Within PBEsol, cleavage through a sheet of interstitial He in the (0001) plane of Co (P63/mmc) (4.78 He per nm² or 1 per 4 primitive cells of the plane, neutral cell, cut between atomic planes 1.98 Å apart, with He on the relaxed surface after cleaving) (remark: the height means little; the guest has left the surface) is found to have a height of helium relative to the outermost substrate atom of 4.77 Å.